DFT results

crystal  symmetry  system  functional  remark  result
TiRh$_7$  Fm$\bar{3}$m  neutral Rh$_{\mathrm{Ti}}$ center, supercell of 32 atoms  rSCAN  -  N(E) within ~0.4 eV of E$_F$ 1.078 states/eV per atom
HfNb$_2$Mo  P4/mmm  Pb$_{\mathrm{Nb}}$ center, 1 in every 16 substituted  PBEsol  -  N(E) within ~0.4 eV of E$_F$ 1.093 states/eV per atom
Ti$_4$NbN$_4$  I4/m  neutral V$_{\mathrm{Ti}}$ center, supercell of 36 atoms  HSE12  -  N(E) within ~0.4 eV of E$_F$ 0.301 states/eV per atom
Sc$_2$Ag$_3$Ga$_2$  C2/m  Hg$_{\mathrm{Ga}}$ center, 1 in every 8 substituted  r2SCAN+SOC  -  N(E) within ~0.4 eV of E$_F$ 0.537 states/eV per atom
BaAgIn6  P4/mmm  Pt substituting for Ag, 1 in 4  r2SCAN+D3(BJ)-ATM  -  N(E) within ~0.4 eV of E$_F$ 0.323 states/eV per atom
Mn$_3$Sn$_2$Se$_2$  R$\bar{3}$m  As$_{\mathrm{Sn}}$ center (12-fold site), 1 in every 8 substituted  r²SCAN  -  N(E) within ~0.4 eV of E$_F$ 0.578 states/eV per atom; degree of spin polarisation around E$_F$ -0.71 %; total spin moment m$_s$ of the cell 31.71 μB; highest spin magnetic moment among all atomic sites 2.869 μB
TaPt$_4$Se$_7$Te$_3$  P3m1  P$_{\mathrm{Se}}$ center (site 5 of 7), 1 in every 21 substituted  PBEsol  -  N(E) within ~0.4 eV of E$_F$ 0.366 states/eV per atom
Ti$_3$TaAl$_8$  Amm2  neutral V$_{\mathrm{Ti}}$ center (site 1 of 3), supercell of 36 atoms  SCAN+rVV10  -  N(E) within ~0.4 eV of E$_F$ 0.413 states/eV per atom
TaNbC2  R-3m  N substituting for C (next to 6 Ta), 6.25% N  r²SCAN  -  N(E) within ~0.4 eV of E$_F$ 0.319 states/eV per atom
TiAgZn$_6$  P4/mmm  -  TM  -  N(E) within ~0.4 eV of E$_F$ 0.372 states/eV per atom
La$_2$ZrRh$_4$Sb$_3$  P$\bar{4}$m2  Bi$_{\mathrm{Sb}}$ center (5-fold site), 1 in every 9 substituted  BEEF-vdW  -  N(E) within ~0.4 eV of E$_F$ 0.760 states/eV per atom
WCrO$_4$  Cmmm  Bi$_{\mathrm{W}}$ center, 1 in every 4 substituted  PBEsol  not the ground state  N(E) within ~0.4 eV of E$_F$ 0.287 states/eV per atom; degree of spin polarisation around E$_F$ 36.25 %; total spin moment m$_s$ of the cell 12.45 μB; highest spin magnetic moment among all atomic sites 2.430 μB
Ca$_2$Pd$_6$Si  R$\bar{3}$m  -  HSE06  -  N(E) within ~0.4 eV of E$_F$ 0.214 states/eV per atom
Sr$_8$Pt$_4$Cu$_{12}$PbAs$_{15}$  I$\bar{4}$m2  -  BEEF-vdW  -  N(E) within ~0.4 eV of E$_F$ 0.378 states/eV per atom
CeC$_3$O$_6$H$_3$  R3m  -  r²SCAN  -  N(E) within ~0.4 eV of E$_F$ 0.221 states/eV per atom; degree of spin polarisation around E$_F$ 100 %; highest spin magnetic moment among all atomic sites 0.965 μB
Pd$_3$Au$_3$Ga$_2$  P$\bar{6}$2m  -  r²SCAN  -  N(E) within ~0.4 eV of E$_F$ 0.367 states/eV per atom
Sr$_4$Ga$_3$Ge  Pmm2  -  vdW-DF-C09  -  N(E) within ~0.4 eV of E$_F$ 0.653 states/eV per atom
Cu$_7$BiO$_{12}$  Im$\bar{3}$  neutral Bi$_{\mathrm{Cu}}$ center (6-fold site), supercell of 40 atoms  PBEsol  -  N(E) within ~0.4 eV of E$_F$ 0.382 states/eV per atom
CaZn2Ga3  P6/mmm  Au substituting for Zn, 1 in 12  HSE06  -  N(E) within ~0.4 eV of E$_F$ 0.292 states/eV per atom
LaY$_4$Se$_5$  R$\bar{3}$m  neutral V$_{\mathrm{Y}}$ center (site 1 of 2), supercell of 30 atoms  HSE06  -  N(E) within ~0.4 eV of E$_F$ 0.377 states/eV per atom
AgIrAu$_{10}$  P$\bar{1}$  -  PBEsol  -  N(E) within ~0.4 eV of E$_F$ 0.387 states/eV per atom; Hill shear modulus 32.66 GPa; aggregate Young's modulus Y (VRH) 92.42 GPa; highest Γ-point phonon frequency of the simulation cell 170.4 cm-1; excess enthalpy over a mechanical mixture of C2/m IrAu$_5$ and C2/m AgAu$_5$ 13.89 meV per atom; ν$_{VRH}$ 0.415
Cd$_6$SSe$_5$  Cmmm  neutral V$_{\mathrm{Cd}}$ center (site 2 of 4), supercell of 24 atoms  HSEsol  -  N(E) within ~0.4 eV of E$_F$ 0.464 states/eV per atom
h-GaTe  -  Cd$_{\mathrm{Te}}$ center, 1 in every 16 substituted  rVV10  -  N(E) within ~0.4 eV of E$_F$ 0.137 states/eV per atom
Ta$_2$CrB$_6$  P6/mmm  P$_{\mathrm{B}}$ center (site 1 of 2), 1 in every 24 substituted  r²SCAN  -  N(E) within ~0.4 eV of E$_F$ 0.287 states/eV per atom; degree of spin polarisation around E$_F$ 3.41 %; total spin moment m$_s$ of the cell 9.429 μB; highest spin magnetic moment among all atomic sites 2.474 μB